Simulation summary

LAK ΔSCF on r²SCAN geometries run on amorphous Ga-Zn oxide (Ga:Zn = 1:5), nearest metal to an H on metal at an O vacancy holding two H (charge +2) (remark: not checked against measurements; a learned potential made the glass; some sites include a lasting rearrangement of the glass) finished: 1σ scatter in ΔE_B(Ga 2p) over 4 sites where the atom is Ga = 0.14 eV
LAK ΔSCF on r²SCAN geometries run on amorphous ternary oxide containing gallium and zinc in a mole ratio of 2 to 1, metal atom (of those within 4 Å) whose 1s level changes most at an O vacancy (charge +2) (remark: not checked against measurements; a learned potential made the glass; some sites include a lasting rearrangement of the glass) finished: 1σ scatter in ΔE_B(Ga 2p) over 22 sites where the atom is Ga = 0.32 eV, 1σ scatter in ΔE_B(Zn 2p) over 12 sites where the atom is Zn = 0.41 eV